First-principles data

Task: estimate the LAK result for C(N) (next to 4 Cr and 2 Ti) in ordered Zr0.5Ti1.5CrN3 (#10) (8.33% C-doped) (remark: doubtful).
Answer: DOS near E_F (about ±0.4 eV) 0.343 states/eV per atom, near-E_F spin polarization -12.54 %, total magnetic moment per cell 7.882 Bohr magnetons and highest spin moment of any atom 2.455 Bohr magnetons

Q: What does GGA-PBE give for a chalcopyrite CuGaSe2(110) slab (8.0-Å-thick slab)?
A: The calculated lowest direct bandgap is 1.004 eV.
Experiment gives bulk CuGaSe2 (chalcopyrite, I-42d) a band gap of 1.68 eV.

Q: What does WC give for Pd (remark: doubtful)?
A: The DOS near E_F (about ±0.4 eV) is 1.679 states/eV per atom.

Q: What does vdW-DF-cx give for a PdPtSi(100) slab (#119) (12.1-Å-thick slab)?
A: The DOS near E_F (about ±0.2 eV) is 0.312 states/eV per atom.

Q: What does GGA-PBEsol give for MgSiN2 (P3m1)?
A: The unit-cell edge length a is 3.086 Å, the length of lattice vector c is 5.272 Å, the ρ_calc is 3.071 g/cc, the mean nearest-neighbour distance is 1.785 Å and the average distance between each Si atom and its closest neighbour is 1.641 Å.
When MgSiN2 (Pna21) is measured, the density is 3.12 g/cm³ (X-ray density, X-ray powder diffraction).

Q: What does MACE-MPA-0 (machine-learned potential) give for HfN3Zr2 (#12)?
A: The lowest optical phonon frequency at Γ (imaginary shown as negative) is 95.65 cm^-1.

Task: estimate the r2SCAN+D3(BJ) result for a sheet of CdI2-type MgBr2 (P-3m1) (3 layers).
Answer: electron affinity 2.2 eV

Task: estimate the DFT-LDA result for a Hg2S2SeZn(11-20) slab (#156) (6.2-Å-thick slab).
Answer: ionization energy 5.9 eV

Task: estimate the DFT-LDA result for the (100) surface of Sc3CoC4 (Immm) (6.8 Å film).
Answer: mean nearest-neighbour distance 1.800 Å, extent of the slab's atomic coordinates along the surface normal 5.253 Å and smallest interatomic separation 1.345 Å

Q: What does GGA-PBEsol give for the (11-20) surface of wurtzite CdS (P63mc) (6.2 Å film)?
A: The ionization energy is 6.1 eV.
When CdS (P63mc) is measured, the ionisation energy is 7.21 eV.

Task: estimate the PBE+D3(BJ) result for MoSeTe (#160).
Answer: average volume per atom 22 Å^3/atom

Q: What does r2SCAN+D3(BJ) give for Bi(Te) (site 5 of 7) in ordered W0.5Mo0.5Se0.25Te1.75 (#6) (substituted fraction x = 1/14)?
A: The ΔE_sub is 1.1 eV.

Q: What does WC give for a rutile-type CrO2(001) slab (4.4-Å-thick slab)?
A: The electron affinity is 5.8 eV.

Q: What does rev-vdW-DF2 give for SSeW (#44)?
A: The hole eff. mass (directional harmonic avg.) is 0.787 m_0.

Task: estimate the GGA-PBE result for the (10-10) surface of AuCuSb2 (P-3m1) (7.5 Å film).
Answer: E_surf 0.3 J/m2

Q: What does RPBE give for Ta substituting for Ti (8-fold site) in Ti5Ge3 (P63/mcm) (1 in 20)?
A: The DOS near E_F (about ±0.4 eV) is 0.701 states/eV per atom.

Task: estimate the GGA-PBE result for neutral V(Zr) (site 1 of 2) in ordered Hf0.25Zr0.75O2 (#25) (supercell size: 24 atoms).
Answer: total magnetic moment per cell 4 Bohr magnetons and highest spin moment of any atom 0.584 Bohr magnetons

Q: What does GGA-PBEsol give for an Au3Zn(111) slab (#221) (9.3-Å-thick slab) (remark: doubtful)?
A: The electron work function is 5.1 eV.

Task: estimate the PET-OMat-S+D3(BJ) (machine-learned potential) result for a two-dimensional structure of ordered In0.5Ga0.5S0.5Se0.5 (#156) (3-layer).
Answer: cleavage energy 0.3 J/m2

Task: estimate the GGA-PBE result for the (100) surface of CoFe (C2/m) (8.5 Å film).
Answer: magnetization M 2.3 Bohr magnetons per atom

Q: What does PBEsol+D3(BJ) give for an Al2InSb3(100) slab (#44) (8.9-Å-thick slab)?
A: The calculated band-gap energy is 0.9 eV.

Q: What does GGA-PBE give for the (110) surface of PbGe (F-43m) (11.4 Å film)?
A: The electron work function is 4.3 eV.

Q: What does GGA-PBEsol give for S(C) in CMgNi3 (#221) (substituted fraction x = 1/8)?
A: The DOS near E_F (about ±0.4 eV) is 0.591 states/eV per atom.

Q: What does PBE0@PBE give for a (100) thin film of O2Zr (roughly 8 Å in thickness, outermost O sites occupied by Se)?
A: The electron affinity is 3.5 eV.

Task: estimate the GGA-PBEsol result for a Co2Mn(0001) slab (#164) (11.9-Å-thick slab) (remark: doubtful).
Answer: electron work function 5.0 eV

Task: estimate the HSE06@PBE result for ordered ZnSe0.5Te0.5 (#156).
Answer: calculated lowest direct bandgap 1.317 eV
As measured, ZnSe0.5Te0.5 (alloy, F-43m) has a band gap of 2.3 eV.

Q: What does r²SCAN give for Sr2PdPt3 (R-3m)?
A: The ρ_calc is 11.96 g/cc, the mean nearest-neighbour distance is 2.924 Å, the unit-cell edge length a is 5.521 Å, the length of lattice vector c is 13.68 Å, the average distance from Pt to its 6 nearest neighbors is 2.768 Å and the average distance from Pd to its 6 nearest neighbors is 2.781 Å.

Task: estimate the r²SCAN result for the (110) surface of MgAgSb (F-43m) (9.2 Å film).
Answer: DOS near E_F (about ±0.2 eV) 0.086 states/eV per atom

Task: estimate the PET-OMat-S (machine-learned potential) result for ordered InP0.5As0.5 (#166) (remark: without LO-TO splitting).
Answer: highest optical phonon frequency at Γ 180 cm^-1

Task: estimate the GGA-PBE result for a PW(11-20) slab (#187) (11.3-Å-thick slab).
Answer: DOS near E_F (about ±0.2 eV) 0.556 states/eV per atom

Task: estimate the GGA-PBEsol result for AsGa3Sb2 (#156).
Answer: average volume per atom 27 Å^3/atom

Q: What does GGA-PBE give for an Ir(001) slab (3.8-Å-thick slab) (remark: doubtful: it includes the strain energy of another functional's geometry)?
A: The E_surf is 3.0 J/m2.